Calculated properties

* 4H-SiC, zinc at the silicon position (ZnSi), 4H polytype, hexagonal (h) Si site, neutral, 2 unpaired electrons, 1e20 defects/cm³, averaged over directions: HSE06 (partly with r2SCAN force constants) + T-matrix and Boltzmann transport (remark: the same calculation in r2SCAN missed its lab check; leaves out scattering by the defect's spin or reorientation; rough, as its electronic state depends on the k-points) κ_ph at 300 K for a 20 nm phonon-boundary scattering length 23.9 W/m-K, κ_ph at 300 K for a 100 nm phonon-boundary scattering length 47.3 W/m-K, κ_ph at 300 K for a 1000 nm phonon-boundary scattering length 77.5 W/m-K